crystal  space group  system  theory  remark  electron affinity (EA) [eV]  experimental value
ordered Cd0.75Hg0.25Se  Pmc2_1  (110) facet, 11.3 Å thick film  HSE12s  -  4.32  -
Pt2MnSe6  C2/m  2D sheet, 1 monolayer  hybrid DFT (HSE06)  -  4.83  -
ordered Mg0.5Zn0.5S  Pnma  (001) facet, 6.9 Å thick film  r2SCAN+D3(BJ)-ATM  -  2.99  -
Sc2S3  Fddd  (001) surface, 5.5 Å film  DFT (r2SCAN)  -  3.72  -
Li2CaBr4  C2/m  (110) surface, 16.2 Å film  PBEsol+D3(BJ)  -  2.48  -
SnZrS4  Cm  2D sheet, 1 monolayer  TM  -  6.13  -
SnHf3S8  P2/m  2D sheet, layer count 2  HLE16  -  6.96  -
Zn2OSe  I-42d  (110) facet, 7.2 Å thick film  hybrid DFT (HSE06)  -  3.88  -
ordered NaIn0.5Ga0.5Se2  I-4  (100) facet, 10.1 Å thick film  DFT (r2SCAN)  -  3.75  -
SnTeS4  Pmn2_1  2D sheet, layer count 4  TPSS  -  5.08  -
PtMnF6  R-3  (10-10) facet, 4.5 Å thick film  hybrid DFT (HSE06)  not the ground state  6.94  -
HfCu2Ba2S5  C2/m  (010) facet, 7.8 Å thick film  r2SCAN+rVV10  -  2.70  -
ordered Sc0.25In0.5Al0.25N  I-4  (100) facet, 9.6 Å thick film  DFT (r2SCAN)  -  5.05  -
CdMg2S3  Fdd2  (010) facet, 6.0 Å thick film  hybrid DFT (HSE06)  -  3.09  -
HgCdMgTe3  Cm  (010) facet, 4.6 Å thick film  DFT (r2SCAN)  -  3.35  -
Ba2GeNAs  P2_1/m  (010) facet, 4.2 Å thick film  HSE12  -  2.03  -
Sn2S3  P2_1/m  2D sheet, 1 monolayer  r2SCAN+rVV10  -  4.61  Sn2S3 (Pnma): electron affinity 3.56 eV (single crystal, 300 K, XPS and IPES)
KAgC2  P4/mmm  (110) surface, 12.0 Å film  TASK  -  1.53  -
ordered Sc0.5In0.5N  P3m1  (11-20) facet, 3.6 Å thick film  DFT (r2SCAN)  -  2.99  -
SnMgN2  -  (100) thin film, ~9 Å thick ({10-10} of the parent hexagonal lattice), outermost Sn replaced by Ge  DFT-PBEsol  -  4.18  -
Cd3ZnS2Se2  Amm2  (010) surface, 10.5 Å film  DFT (LDA)  -  4.08  -
Rb2TeCl2Br4  I4/m  (101) facet, 12.2 Å thick film  DFT-PBEsol  -  3.86  -
SnSe3  P2_1/m  (100) facet, 11.1 Å thick film  hybrid DFT (HSE06)  -  4.44  -
NbLa2MgO6  R-3  (11-20) facet, 5.7 Å thick film  hybrid DFT (HSE06)  -  2.91  -
AgCuO2  P21/c  (010) surface, 6.5 Å film  HISS  -  5.37  -
AuCsSe3  C2/c  (001) facet, 7.1 Å thick film  HISS+SOC  -  2.94  -
ordered In0.5Ga0.5S0.5Se0.5  -  Mg_Ga center in a sheet, 1 out of 9  HSE03  doubtful  5.14  -
MgCdHgS3  Imm2  (010) surface, 8.2 Å film  DFT-PBEsol  -  4.37  -
SnCu2Br6  -  V_Br^0 center in a sheet, 36 atoms/cell  HISS  -  5.60  -
MgPSe3  -  Te_Se center in a sheet, 1 out of 24  DFT (r2SCAN)  -  3.79  -
ZnBe2Te3  Cc  (010) facet, 12.2 Å thick film  DFT-PBEsol  -  3.46  -
TaFr2OCl5  I4mm  (100) facet, 10.6 Å thick film  DFT (r2SCAN)  -  3.98  -